Calculated properties

Formula; Case; Method; Remark; Result
Ce-substituted anatase TiO₂ (4 Ce on Ti sites per 8 formula units); one quasi-random cell, stress-free, space group P21, the ideal anatase cell's axes a ≤ b, single domain at 0 K and fixed strain; r2SCAN+rVV10 with PBEsol's Born charges and ε∞; "this method missed its lab check; the anatase cell is probably only metastable; the anatase cell is partly reconstructed; functionals disagree on how polar it is"; "mean static permittivity 26.2; static permittivity along a 24.7; static permittivity along b 24.7; static permittivity along c 29.1"
Sr-substituted m-phase Hf₀.₅Zr₀.₅O₂ (P21/c) with a Sr cation fraction of 3.12% and a compensating O-vacancy fraction of 1.56%; clamped to the polar phase's (001) plane at -2% biaxial strain, in its own lowest orientation, one quasi-random Zr16Hf15SrO63 cell; LDA; not checked against measurements; "mean static permittivity (at fixed strain) 17.7; static permittivity normal to the film (at fixed strain, with its long axis along the film's normal and its twofold axis in the film's plane) 15.2; mean optical permittivity 5.13; lowest principal static permittivity (at fixed strain) 15.0; middle principal static permittivity (at fixed strain) 18.6; highest principal static permittivity (at fixed strain) 19.6"
Ca-doped monoclinic ZrO₂ (P21/c) with 3.12% of cation sites doped, charge-compensating O vacancies on 1.56% of O sites and uncompensated O vacancies on a further 1.56%; stress-free, one quasi-random Zr31CaO62 cell; PBEsol; not checked against measurements; "mean static permittivity (at fixed strain) 20.6; mean optical permittivity 5.46; lowest principal static permittivity (at fixed strain) 17.1; middle principal static permittivity (at fixed strain) 21.5; highest principal static permittivity (at fixed strain) 23.2"
tetragonal (P42/nmc) ZrO2 with Ga on 12.5% of the cation sites and compensating vacancies on 3.12% of the O sites; clamped to the polar phase's (001) plane at -2% biaxial strain, in its own lowest orientation, one quasi-random Zr28Ga4O62 cell; r2SCAN+rVV10; "this method missed its lab check; the tetragonal cell is distorted, and is tetragonal only on average"; "mean static permittivity (at fixed strain) 28.0; static permittivity normal to the film (at fixed strain, with its fourfold axis along the film's normal) 24.5; lowest principal static permittivity (at fixed strain) 24.4; middle principal static permittivity (at fixed strain) 28.1; highest principal static permittivity (at fixed strain) 31.5"